Within RPBE-D3//r2SCAN+rVV10, C2H4 adsorbed on dried amorphous SiO2, with strained, exposed Si and 1.4 free OH per nm² (coverage 0.69 per nm², intact) (remark: the same calculation in r2SCAN+rVV10 missed its lab check; one small patch, and a learned potential made the glass; the surface is metastable, as it has a lower form; at best metastable, as a reacted form is lower in r2SCAN+rVV10) is found to have a binding energy to the surface (negative if bound) of -0.40 eV.